Computed values

According to r2SCAN, an O atom (bonded to 2 In, 1 Ga and 1 Zn; 3.33 Å from the defect) at an O vacancy (charge +2; the missing O was bonded to 2 In and 1 Ga; nearest metals In at 2.2 Å, Ga at 2.3 Å, In at 2.6 Å, In at 3.0 Å and Ga at 3.4 Å) in a-InGaZnO (In:Ga:Zn = 3:2:1) (remark: not checked against measurements; a learned potential made the glass; without the cell's charged background, about 0.2 eV higher per unit of positive charge; with the core hole its sign may differ) has an O 1s XPS binding energy shift (initial-state approximation) referenced to the mean of all O sites in the defect-free film of 0.29 eV and a ΔE$_{B}$(O 1s, initial state) with respect to the same site in the defect-free cell of -0.09 eV.